DFT results

RPA@r2SCAN run on tetragonal CaMg2ZnN in P4/mmm (remark: doubtful: the cell and its end members may not have kept one structure) finished: formation energy referenced to the Pm-3m phases of Ca3ZnN and Mg3ZnN = 25.68 meV per atom
SG4 run on monoclinic Ge3Si(100) surface in P2_1/m, 13.7 Å film, hydrogen-capped finished: electron affinity = 3.59 eV
WC run on tetragonal SrGaN in P4/nmm finished: computed E_g = 0.00 eV
vdW-DF-cx run on scheelite-type SrMoO4 in I4_1/a, iridium substitutional on strontium, 1 in 4 (remark: doubtful: it includes the strain energy of another functional's geometry) finished: substitution energy = 9.92 eV
r2SCAN+SOC run on monoclinic CuIn3(010) surface in P2_1/m, 15.8 Å film (remark: doubtful: it includes the strain energy of another functional's geometry) finished: surface energy γ = 0.63 J/m2
PBEsol+DMFT run on tetragonal CrPd8(100) surface in I4/mmm, 4.1 Å film (remark: not the ground state) finished: largest persistent d-electron local moment in the paramagnet = 4.355 Bohr magnetons, largest instantaneous d-shell magnetic moment = 4.438 Bohr magnetons, quasiparticle mass renormalisation = 1.656
SCAN run on tetragonal RhGa4(001) surface in P-42_1c, 13.0 Å film finished: electronic DOS in a window of about ±0.2 eV centered on the Fermi energy = 0.270 states/eV per atom
HSE06 run on tetragonal Ga4AlSb5 in I-4, neutral aluminum-on-antimony antisite defect (next to 4 Ga), 30-atom cell finished: computed width of the largest electronic gap close to E_F = 0.892 eV, computed ε(lowest unoccupied) − ε(highest occupied) = 0.000 eV; vs expt.: Al0.2Ga0.8Sb (alloy, F-43m): band gap 0.94 eV (300 K, cast ingot, p-type 8.6e17 to 2.8e18 cm-3, optical)
HSE06 run on monoclinic TiNb2C2(110) surface in C2/c, 8.9 Å film finished: WF = 3.50 eV
PBEsol run on Sn3AsTe2, (110)-oriented slab, about 12 Å thick (on the ordered crystal's own axes), with Pb for the outermost Sn finished: average nearest-neighbor distance = 2.896 Å, thickness between the outermost atoms = 9.634 Å, distance from a substituent to the closest unsubstituted atom of the slab = 2.911 Å
TASK run on monoclinic HfTiPt2Se8 in C2, two-dimensional (2D) nanosheet, 1 layer finished: computed smallest valence-to-conduction band gap at the same k-point = 1.245 eV
HSE06 run on tetragonal YNbSn(100) surface in P4/nmm, 6.2 Å film finished: computed E_g = 0.00 eV
PET-OMAD-S (machine-learned potential) run on Y5Sc3As4P4 in C2/m finished: ΔH_f = -1.56 eV atom⁻¹
HSE06 run on tetragonal LaPt2AlSi in P4/nmm finished: electronic DOS in a window of about ±0.4 eV centered on the Fermi energy = 0.538 states/eV per atom
BEEF-vdW run on rhombohedral GeCr2VSe6 in R3 finished: computed E_g = 0.00 eV
PBEsol run on tetragonal Rb2ReFCl5 in I4mm, bromine substitutional on chlorine (site 1 of 2), 1 in 20 finished: total spin magnetic moment of the cell = 12 Bohr magnetons, maximum spin magnetic moment on a single atom = 1.522 Bohr magnetons